First-principles data

Task: estimate the HSE result for Zn at the Cu position in Au1 Cu2 La2 (P4/mbm, No. 127) (1 out of 12) (remark: doubtful: it includes the strain energy of another functional's geometry).
Answer: energy of substitution 0.0 eV

Task: estimate the WC result for Pb at the Sc position in Cd1 Sc2 Se4 (I41/amd, No. 141) (1 out of 8) (remark: doubtful: it includes the strain energy of another functional's geometry).
Answer: energy of substitution 4.0 eV

Task: estimate the r²SCAN result for La at the Ca position in Ca1 Nb1 Pd6 (P4/mmm, No. 123) (1 out of 4) (remark: doubtful).
Answer: energy of substitution -0.9 eV

Task: estimate the optB86b-vdW result for W substituting for V in Ti2V2GeSi (P4mm) (1 in 8) (remark: doubtful: it includes the strain energy of another functional's geometry).
Answer: energy of substitution 0.5 eV

Q: What does r²SCAN give for Pb at the Li position in lithium triniobate (Cm, No. 8) (1 out of 4)?
A: The energy of substitution is 3.2 eV.

Task: estimate the DFT-LDA result for Se at the O position (next to 2 Ge and 1 Sn) in ordered Sn0.5Ge0.5O2 (Cmmm, No. 65) (1 out of 16) (remark: doubtful: it includes the strain energy of another functional's geometry).
Answer: energy of substitution 5.5 eV

Task: estimate the HSE result for Se at the Te position in Pb7 S6 Te1 (R-3m, No. 166) (1 out of 4) (remark: doubtful: it includes the strain energy of another functional's geometry).
Answer: energy of substitution -0.3 eV

Task: estimate the r²SCAN result for Fe at the Cd position in cadmium carbodiimide (R-3m, No. 166) (1 out of 13) (remark: doubtful: the run may have ended in a false, metastable or unconverged electronic or spin state).
Answer: energy of substitution 0.7 eV

Q: What does HSE give for Se substituting for Cl in KClF6 (R-3) (1 in 4) (remark: doubtful: it includes the strain energy of another functional's geometry)?
A: The energy of substitution is -7.1 eV.

Q: What does r²SCAN+rVV10 give for Mg at the Nb position in C15 NbCr2 (Fd-3m, No. 227) (1 out of 8)?
A: The energy of substitution is 0.9 eV.

Task: estimate the r²SCAN+D3(BJ) result for Ca at the K position in ordered Cs0.5K0.5O (C2/c, No. 15) (1 out of 8).
Answer: energy of substitution -0.4 eV

Q: What does optB88-vdW give for H at the O position in Au1 O1 Se1 Y1 (Cmme, No. 67) (1 out of 8) (remark: doubtful: it includes the strain energy of another functional's geometry)?
A: The energy of substitution is 5.0 eV.